{"formula": "reaction Mo(CH2CHCH2)Cp(CO)2* → Mo(cyclo[CCHCHCHCH])(CH2CHCH2)(CO)2* + H* on Mo(110) precovered with 9.1 CO per nm²", "case": "1.75 nm² of surface per periodic cell", "xc": "RPBE//rev-vdW-DF2", "remark": "the barrier may be far too high, as the path may not begin at the reactant's lowest pose; any barrier to entering the layer is left out", "energy of the transition state relative to the gas-phase reactant [eV]": 3.90}